DFT results

Compound; Symmetry; System; Theory; Density of states within about 0.2 eV of the Fermi level [states/eV per atom]
LiSi2C4; Amm2, orthorhombic; keeping the LiGe2C4 lattice; DFT (PBE); 0.283